| Compound | Case | Method | Remark | E_ads of the molecule (negative = bound) [eV] |
|---|---|---|---|---|
| a-SiO2 slab with 4.1 surface OH per nm² | TiCl4 adsorbed on a full inhibitor layer of bis(dimethylamino)dimethylsilane (bound by SiMe2(NMe2)2 + H* → SiC4H12N* + C2H7N; 2.1 per nm²), less one molecule per cell,, 1.45 nm² cell | rev-vdW-DF2//r²SCAN+rVV10 | not checked against measurements; one patch of a glass that a learned potential made; the reference layer relaxed to a lower form; the slab has a lower form | -0.27 |